- gas-phase reaction of Nb((CH$_{3}$)$_{3}$CN)(N(CH$_{3}$)$_{2}$)3 with N$_{2}$H$_{4}$ to form the addition product Nb((CH$_{3}$)$_{3}$CNH)(N(CH$_{3}$)$_{2}$)3(NH$_{2}$NH): ωB97X-D3(BJ) activation entropy ΔS‡ at 298 K and 1 bar for the singlet pathway from isolated reactants -172.4 J/(mol K), zero-point vibrational energy contribution to the enthalpy of activation from separated reactants along the singlet path -7.0 kJ mol⁻¹
- (110)-oriented germanium in which every top surface atom carries one H atom, etch step (*Ge)(*GeH)GeBr2 + HBr(g) → (*Ge)GeBr3 + *GeH2 (HBr breaking the Ge-Ge chain bond; once the site has reacted with 1 HBr), cell area 1.36 nm²: r2SCAN+rVV10 (remark: this method missed its lab check on barriers; other bonds change too) ΔE‡ relative to the adsorbed reactants 1.24 eV, ΔE‡ measured from the separated reactants 1.00 eV, back-reaction barrier 1.06 eV, largest energy rise from any state to a later one on the reaction profile (overall barrier) 1.24 eV
- 4H-SiC (P6$_{3}$mc), $\mathrm{Be_{Si}}$-$\mathrm{Mg_{Si}}$, 4H polytype, charge -1, spin 1/2, on the hexagonal site of Si and the hexagonal site of Si, about C1 symmetry, nucleus: C with 3 Si at 1.86 to 1.91 Å, 5.5 Å from the atom with the most spin: DFT-HSE06 (remark: may be spin-contaminated) carbon-13 contact hyperfine coupling -41.1 MHz, ¹³C anisotropic hyperfine parameter b (A∥ = a + 2b) -23.3 MHz, Voronoi atomic spin population ρ -0.252 electrons, spin-up minus spin-down s occupation in the atom's PAW sphere -0.010 electrons, atomic p spin population ρ$_{p}$ (PAW sphere) -0.134 electrons
- amorphous Zr$_{2}$Al$_{2}$O$_{7}$ network, one Kr atom, at the transition state in the bottleneck of one simulation cell, centered 1.01 Å from the nearest atom of the unperturbed glass, shortest contact Kr···O 2.64 Å: r2SCAN+rVV10 (remark: a learned potential made the glass; bonds of the glass change; the gas only turns or shifts at the saddle; the barrier is only a lower bound for its path; a lower path may be missing) atoms-in-molecules (AIM) charge on krypton -0.03 e, maximum atomic displacement of the glass 1.97 angstrom, distortion energy of the glass matrix 4.45 eV
- bare monoclinic ZrO2(-111), Hf atom (bonded to 4 I, and to 2 O of the surface) of intact adsorbed HfI4, coverage 0.75 per nm²: HSE06 ΔSCF on r2SCAN+rVV10 geometries (remark: its lab check passed, but had no case like this; its calibration, in a metal, may not carry over; less sure for a transition metal in a compound) Hf 4f7/2 BE (vs. E$_{vac}$ of the adsorbate-free surface, one-point calibration to experiment) 21.71 eV
- α-cristobalite SiO2(101) with 4.9 single silanols per nm², band of the symmetric C-H stretch of CH3 bonded to N (mixed with the C-H stretch of CH3 bonded to N; 6 modes per cell) at the reacting site after the step Hf-O-H* + Hf(NMe2)4 → Hf-O-Hf(NMe2)3* + HNMe2 (earlier: HfCl4 binds at O-H and loses Cl as HCl, then H2O replaces the grafted group's Cl with OH, releasing HCl (three times)), 1.6 nm² cell: r2SCAN+rVV10 (remark: not checked against measurements; the product may have lower forms) IR intensity per cell with the field normal to the surface 190 km/mol
- near-interface H interstitial in GeO$_{2}$/Ge(110), 7.7 Å into the Ge from interface 1, bonded to 2 Ge at charge +1, bonded to 1 Ge at charge -1: HISS (remark: one site in one model; a metastable level in HSE06; its depth differs with its charge; the same calculation in HSE06 missed its lab check) 0/-1 CTL with respect to the VBM of Ge 0.30 eV
- reaction Hf(MeCp)2* → Hf(cyclo[C(CH2)CHCHCHCH])(MeCp)* + H* on Si-terminated HfSi(210) (axes b < c < a): rev-vdW-DF2 (remark: this method missed its lab check; the barrier may be too low, as DFT didn't follow the whole path) transition-state energy relative to the adsorbed reactant 0.98 eV
- Gd-substituted polar orthorhombic HfO$_{2}$ with Gd on 6.25% of cation sites and 1.56% of the O sites vacant to compensate it, film constrained in plane to the (001) net of the polar phase, biaxially strained by -3%, own lowest-energy orientation, alloy modeled by one Hf$_{30}$Gd$_{2}$O$_{63}$ SQS: r2SCAN+rVV10 (remark: not checked against measurements) shortest lattice parameter of the pseudocubic cell 4.885 angstrom, pseudocubic lattice parameter b$_{pc}$, with a$_{pc}$ ≤ b$_{pc}$ ≤ c$_{pc}$ 5.093 angstrom, longest edge of the pseudocubic cell 5.310 angstrom
- IrSi (Pnma), Cl trapped at a vacancy of Si: DFT-r2SCAN (remark: not checked against measurements; the small cell strains the interstitial, raising its energy) log₁₀ c$_{v}$ for 50% Cl trapping at 100 °C (c$_{v}$ in vacancies per host atom) -62.4, log₁₀ c$_{v}$ for 50% Cl trapping at 400 °C (c$_{v}$ in vacancies per host atom) -34.9, log₁₀ c$_{v}$ for 50% Cl trapping at 800 °C (c$_{v}$ in vacancies per host atom) -22.1
- ordered Ga$_{0.5}$Al$_{0.5}$Sb (P$\bar{4}$m2), $\mathrm{As_{Al}}$ center, alloy with ordered site occupancies: DD-RSH-CAM minimum stable charge state 0.00 e
- gallium nitride GaN, $\mathrm{Be_{Ga}}$-$\mathrm{Mn_{Ga}}$, charge +1, spin 1, about Cs symmetry, nucleus: Ga with 4 N at 1.93 to 2.02 Å, 3.2 Å from the atom with the most spin, mean of 2 alike: DFT-HSE06 (remark: the isotropic part lacks core polarization) A$_{iso}$(⁶⁹Ga) 27.5 MHz, ⁶⁹Ga anisotropic hyperfine parameter b (A∥ = a + 2b) 1.62 MHz
- clean (001) face of HfO$_{2}$ in the monoclinic phase, surface Hf atom (bonded to 6 O, and to O of the adsorbate; 1.2 Å below the adsorbate-free surface's top heavy atom) beside intact adsorbed HCOOH, adsorbed at an areal density of 0.95/nm²: r2SCAN ΔSCF on r2SCAN+rVV10 geometries (remark: its lab check passed, but had no case like this; the surface is metastable, as it has a lower form; its calibration, in a metal, may not carry over; at best metastable, as a reacted form is lower; a bond of the surface opens; less sure for a transition metal in a compound) Hf 4f7/2 BE (vs. E$_{vac}$ of the adsorbate-free surface, one-point calibration to experiment) 22.27 eV
- Ge$_{3}$N$_{4}$ (P6$_{3}$/m), β-Si$_{3}$N$_{4}$-type phase, (0001)[$\bar{1}$2$\bar{1}$0] slip system, shear with all other strains free to relax: DFT-r2SCAN strain perpendicular to the slip plane at a shear strain of 1.4% 0.0 %, strain perpendicular to the slip plane at a shear strain of 3.5% -0.1 %, strain perpendicular to the slip plane at a shear strain of 7% -0.3 %, strain perpendicular to the slip plane at a shear strain of 10.5% -0.5 %, strain perpendicular to the slip plane at a shear strain of 14% -0.9 %, strain perpendicular to the slip plane at a shear strain of 17.5% -1.4 %
- Ti(N(CH3)2)2Cl2 adsorbed on Si-terminated C54-TiSi2(111) precovered with 8.8 Cl per nm², supercell area of 1.36 nm²: RPBE//rev-vdW-DF2 (remark: the same calculation in rev-vdW-DF2 missed its lab check on clean surfaces; the surface itself rearranges; the layer rearranges into a lower form than its reference; the search may have missed a lower arrangement of the layer; may include a further rebuilding of the surface; it binds differently on the clean surface) weakening of adsorption relative to the clean surface (positive if weaker) 0.22 eV
- adsorbed SiCl$_{3}$CH$_{3}$ on the Mo–Si-terminated t-MoSi$_{2}$(110) surface (t = tetragonal): rev-vdW-DF2 (remark: this method missed its lab check on binding energies) harmonic Gibbs free energy of adsorption at 10 Pa and 200 °C -0.43 eV, harmonic Gibbs free energy of adsorption at 10 Pa and 300 °C -0.17 eV, harmonic Gibbs free energy of adsorption at 10 Pa and 400 °C 0.08 eV
- Ru(0001)-(2×2) with 0.25 ML of O in hcp sites, C atom (in C2H6N; bonded to 3 H and N; C-N 1.46 Å) of the adsorbed product of the step Hf(NMe2)4 → Hf(NMe2)3* + NMe2*, adsorbed at an areal density of 0.99/nm²: RPBE ΔSCF on r2SCAN+rVV10 geometries (remark: not checked against measurements; the product may have lower forms) core-level C 1s binding-energy shift (relative to C bonded to 3 H and N in gaseous Hf(NMe2)4, a mean over 8 such atoms, after adding the adsorbate-free surface's work function) -0.53 eV
- OsAl (Pm-3m), Mn migration by the vacancy mechanism, on Os's site, paired with a vacancy of Os: DFT-r2SCAN (remark: not checked against measurements; an upper bound; activation energies built on it missed their lab check) 3D migration barrier 2.93 eV, energy of the highest solute–vacancy exchange transition state above the lowest-energy solute–vacancy pair 2.34 eV
- Ru at the coincidence interface of Rh(111) with two sheets of graphene, one solute atom per 0.81 nm², matched at 13:16 surface cells, rotated by 13.9°, graphene strained by -1.6% and -1.6%: r2SCAN+rVV10 (remark: not checked against measurements; an idealized interface, with no sites tried inside the graphene; the host has moments that may be an artifact) free-surface segregation energy from a substitutional site in bulk Rh (negative if bound) (solute on the graphene fracture surface) 5.38 eV
- SiH2(NEt2)2 adsorbed on bare Ta(110), coverage 0.81 per nm², reacted: split into SiC8H21N2 (on Ta) and H (on Ta), 1 Si-H bond opened: rev-vdW-DF2 (remark: the same calculation in r2SCAN+rVV10 missed its lab check; other products may be lower) ΔE$_{ads}$, reactive, from the gas phase (exothermic < 0) -3.47 eV
- the aqueous oxidation of the Ge-Ge bond of Ge(OH)3-GeH3 (a cluster model of germanium) by H2O2 with HF, 3 further explicit waters, etchant at 1 mol/L, its parts already together, multistep oxidation: ωB97M-V/SMD//B3LYP-D4 (remark: this method missed its lab check; B3LYP-D4 and ωB97M-V disagree, so the saddle may be misplaced; ωB97M-V's barriers for Ge and SiGe are far above those from measured etch rates) gas-phase electronic energy term in the Gibbs free energy barrier ΔG‡ at 25 °C 22.6 kJ mol⁻¹, continuum solvation component of the Gibbs free energy barrier at 25 °C 50.8 kJ mol⁻¹, ZPE correction to the activation free energy at 25 °C -0.3 kJ mol⁻¹, thermal enthalpy contribution to ΔG‡ at 25 °C 0.9 kJ mol⁻¹, −TΔS contribution to ΔG‡ at 25 °C 51.7 kJ mol⁻¹
- single Pt adatom on a freestanding 1T-ZrS$_{2}$ monolayer: dielectric-dependent range-separated hybrid r2SCAN (remark: one charge is never the lowest in HSE06 (negative U); such values missed their lab check) (+1/0) thermodynamic transition level above the valence band edge 0.75 eV, (+1/0) thermodynamic transition level below the conduction band edge 2.11 eV, (+1/0) transition level referenced to vacuum -6.76 eV
- amorphous indium gallium zinc oxide with an atomic ratio of In:Ga:Zn = 5:1:6, O atom (bonded to 4 Zn; 3.23 Å from the defect) at an O vacancy (charge 0; the missing O was bonded to 2 In and 2 Zn; nearest metals In at 1.7 Å, Zn at 1.7 Å, In at 2.4 Å, Zn at 2.7 Å and Zn at 3.1 Å): DFT-r2SCAN (remark: such values missed their lab check; a learned potential made the glass) NQCC C_Q for ¹⁷O 2.29 MHz, quadrupolar asymmetry 0.64
- fluorinated MgO(111), with 13.1 F per nm², reaction MgCl2* → Mg vacancy + MgCl2(g) at a top Mg atom (originally bonded to 3 O and 3 F), 1.22 nm² supercell: ωB97M-V//r2SCAN+rVV10 (remark: not checked against measurements; a state may be metastable) E$_{des}$ of the etch product 5.08 eV